Simulation summary

Formula & Space group & System & Functional & Formation energy [eV/atom] & measured \\
\hline
YZnPO & R-3m & - & r2SCAN & -2.09 & - \\
Pr$_{2}$PbH$_{2}$ & I4/mmm & non-spin-polarized & r2SCAN & -0.76 & - \\
InAlO$_{3}$ & P6$_{3}$/mmc & - & r2SCAN & -2.55 & - \\
Ta$_{2}$Ga$_{5}$ & P4/mbm & - & r2SCAN & -0.22 & - \\
MgTiRh & P4/nmm & - & r2SCAN & -0.60 & - \\
NbSi & Cmcm & - & r2SCAN & -0.61 & - \\
CrCoIr2 & Pmmn & - & PBEsol & -0.20 & - \\
Ag2NiCl4 & Imma & - & HSE06 & -0.86 & - \\
La$_{2}$RhGe$_{3}$ & P6/mmm & - & r2SCAN & -0.97 & - \\
Y$_{3}$TcO$_{7}$ & Amm2 & - & r2SCAN & -3.19 & - \\
Y$_{2}$HfO$_{5}$ & Cmcm & - & r2SCAN & -3.82 & - \\
Ca$_{8}$Zn$_{3}$CoSi$_{8}$O$_{28}$ & P$\bar{4}$ & - & r2SCAN+U & -3.06 & - \\
BaNdInO$_{4}$ & P2$_{1}$/c & - & r2SCAN+rVV10 & -2.87 & - \\
LiSrGaN2 & C2/m & - & r2SCAN & -0.75 & - \\
NiPdSi & P$\bar{6}$2m & - & r2SCAN & -0.61 & - \\
Dy$_{2}$NiMnO$_{6}$ double perovskite & - & - & r2SCAN+U & -2.90 & - \\
CdBe$_{2}$Se$_{3}$ & Fdd2 & - & r2SCAN & -0.83 & - \\
potassium chlorite & Cmcm & - & r2SCAN & -0.77 & - \\
Au$_{2}$TiAl & Fm$\bar{3}$m & - & r2SCAN & -0.46 & - \\
Sc3TaN4 & Cmmm & - & r2SCAN & -2.00 & - \\
rutile SnO2 & P42/mnm & - & r2SCAN & -1.87 & formation enthalpy -138.1 kcal/mol, or -1.996 eV/atom (291 K) \\
Be$_{4}$Te$_{3}$Se & P$\bar{4}$m2 & - & r2SCAN & -0.56 & - \\
MnCoAl5 & Cmcm & - & PBEsol & -0.34 & - \\
HgZn$_{2}$Se$_{3}$ & Cc & - & r2SCAN & -0.64 & - \\